Computed values

The point defect La_Al⁰ in MgLaAuAl (space group F-43m) (32 atoms per supercell, pure elements as reference) was studied in PBE, where its formation energy equals 1.1 eV.